| compound | space group | functional | mean atomic volume [Å3/atom] |
|---|---|---|---|
| ordered Ge0.5Sn0.5O2 | P312 | MACE-MPA-0+D3(BJ) (machine-learned potential) | 20.6 |